Calculated properties

crystal; space group; method; result; lab value
Na4TeO5; P-1; r²SCAN; "ρ 4.10 g cm⁻³; E_hull (compound itself excluded from the hull) -80 meV per atom; cohesive energy 3.78 eV atom⁻¹"; -
NiCr2GeO6; R3; r²SCAN+U; "ρ 5.68 g cm⁻³; E_hull (compound itself excluded from the hull) 25 meV per atom"; -
Cs2CdTl7; P4mm; r²SCAN; "ρ 8.30 g cm⁻³; E_hull (compound itself excluded from the hull) 19 meV per atom; cohesive energy 1.82 eV atom⁻¹; total DOS at the Fermi energy 0.51 per eV per atom"; -
CuBeS2; I-42d; GGA-PBE; "ρ 3.53 g cm⁻³; E_hull (compound itself excluded from the hull) 75 meV per atom; cohesive energy 3.90 eV atom⁻¹; total DOS at the Fermi energy 0.88 per eV per atom"; -
RbLa2CuS6; C2/m; r²SCAN+rVV10; "ρ 4.11 g cm⁻³; E_hull (compound itself excluded from the hull) 24 meV per atom; cohesive energy 4.78 eV atom⁻¹"; -
Ca2SeI2; P-3m1; r²SCAN+rVV10; "ρ 4.05 g cm⁻³; E_hull (compound itself excluded from the hull) 15 meV per atom; cohesive energy 4.04 eV atom⁻¹"; -
Zn2As2O7; C2/m; r²SCAN+rVV10; "ρ 5.04 g cm⁻³; E_hull (compound itself excluded from the hull) 17 meV per atom; cohesive energy 4.19 eV atom⁻¹"; -
CsCr5Te6Se2; C2/m; GGA-PBE; "ρ 5.89 g cm⁻³; E_hull (compound itself excluded from the hull) 4 meV per atom; cohesive energy 3.34 eV atom⁻¹"; -
AgAu; R-3m; r²SCAN; "ρ 14.56 g cm⁻³; E_hull (compound itself excluded from the hull) 20 meV per atom; cohesive energy 3.20 eV atom⁻¹; total DOS at the Fermi energy 0.26 per eV per atom"; -
WCoB; Pnma; GGA-PBE; "ρ 13.65 g cm⁻³; cohesive energy 6.99 eV atom⁻¹; total DOS at the Fermi energy 0.22 per eV per atom"; density 13.69 g/cm³
TaRh2Zn; Fm-3m; r²SCAN; "ρ 12.87 g cm⁻³; cohesive energy 5.68 eV atom⁻¹; total DOS at the Fermi energy 0.67 per eV per atom"; -
SrAg3In2; P6/mmm; r²SCAN; "ρ 7.55 g cm⁻³; E_hull (compound itself excluded from the hull) 57 meV per atom; cohesive energy 2.79 eV atom⁻¹; total DOS at the Fermi energy 0.47 per eV per atom"; -
Li2MnF6; Im-3; r²SCAN; "ρ 0.91 g cm⁻³; E_hull (compound itself excluded from the hull) 176 meV per atom; cohesive energy 4.08 eV atom⁻¹"; -
ArCsZnCl3; Cc; r²SCAN; "ρ 3.03 g cm⁻³; E_hull (compound itself excluded from the hull) 19 meV per atom; cohesive energy 2.48 eV atom⁻¹"; -
PdAu2Bi3; R-3m; r²SCAN; "ρ 12.65 g cm⁻³; E_hull (compound itself excluded from the hull) 30 meV per atom; cohesive energy 3.05 eV atom⁻¹; total DOS at the Fermi energy 0.42 per eV per atom"; -
Ba2SrCu3O6; C2/m; r²SCAN; "ρ 6.02 g cm⁻³; E_hull (compound itself excluded from the hull) 18 meV per atom; cohesive energy 4.75 eV atom⁻¹"; -
Ag4NiO2F; C2/m; GGA-PBEsol; "ρ 8.85 g cm⁻³; total DOS at the Fermi energy 0.30 per eV per atom"; -
K2NaFeO3; Cmme; r²SCAN; "ρ 3.02 g cm⁻³; E_hull (compound itself excluded from the hull) -15 meV per atom; cohesive energy 3.95 eV atom⁻¹"; -
Ti6Mn7H2; C2; r²SCAN; "ρ 5.68 g cm⁻³; cohesive energy 3.86 eV atom⁻¹; total DOS at the Fermi energy 0.64 per eV per atom"; -
GdRu3C; Pm-3m; r²SCAN; "ρ 10.98 g cm⁻³; E_hull (compound itself excluded from the hull) 41 meV per atom; cohesive energy 6.28 eV atom⁻¹; total DOS at the Fermi energy 0.49 per eV per atom"; -
CsAuAs; Cmce; r²SCAN; "ρ 6.01 g cm⁻³; E_hull (compound itself excluded from the hull) 68 meV per atom; cohesive energy 2.86 eV atom⁻¹"; -
Ba2GdAlO5; P21/m; r²SCAN; "ρ 6.10 g cm⁻³; cohesive energy 6.17 eV atom⁻¹"; -
WO3; I222; r²SCAN+rVV10; "ρ 7.43 g cm⁻³; E_hull (compound itself excluded from the hull) -65 meV per atom; cohesive energy 6.57 eV atom⁻¹"; "WO3 (P21/c): cohesive energy 2439.8 kJ/mol, or 6.3217 eV per atom (enthalpy of atomisation at 298.15 K); WO3 (γ, monoclinic, distorted ReO3 type, P21/c): density 7.21 g/cm³ (295 K)"
KTiCl3; Pnma; r²SCAN+rVV10; "ρ 2.59 g cm⁻³; E_hull (compound itself excluded from the hull) -1 meV per atom; cohesive energy 4.01 eV atom⁻¹"; -
Ba4CaTl2Sb; I4/mcm; r²SCAN+rVV10; "ρ 5.82 g cm⁻³; cohesive energy 3.02 eV atom⁻¹; total DOS at the Fermi energy 0.266 per eV per atom"; -
ScCuAl; Cmcm; GGA-PBE; "ρ 4.55 g cm⁻³; E_hull (compound itself excluded from the hull) 32 meV per atom; cohesive energy 4.13 eV atom⁻¹; total DOS at the Fermi energy 0.84 per eV per atom"; -
K2LiVO4; C2/m; GGA-PBE; "ρ 2.62 g cm⁻³; E_hull (compound itself excluded from the hull) -25 meV per atom; cohesive energy 4.92 eV atom⁻¹"; -
CaMnO3; Imma; r²SCAN+U; ρ 4.61 g cm⁻³; -
Li5MnCl7; P2/m; r²SCAN+U+rVV10; ρ 2.31 g cm⁻³; -
Ag2PbO2; C2/c; r²SCAN; "ρ 8.55 g cm⁻³; E_hull (compound itself excluded from the hull) -11 meV per atom; cohesive energy 3.48 eV atom⁻¹"; -
EuGe2-type CaSi2; -; r²SCAN; "ρ 2.49 g cm⁻³; E_hull (compound itself excluded from the hull) 20 meV per atom; cohesive energy 4.22 eV atom⁻¹; total DOS at the Fermi energy 0.16 per eV per atom"; CaSi2 (R-3m): density 2.5 g/cm³ (298 K)
KZnN; P63/mmc; r²SCAN; "ρ 4.00 g cm⁻³; cohesive energy 2.40 eV atom⁻¹"; -